compound & space group & method & result \\
\hline
Ta2GeB & P63/mmc & r2SCAN & intrinsic resistivity at 300 K 21 micro-ohm cm \\
monoclinic Ag$_3$SbS$_2$Te$_2$ & #5 & PET-OMAD-S (machine-learned potential) & formation energy per atom 0.0 eV/atom \\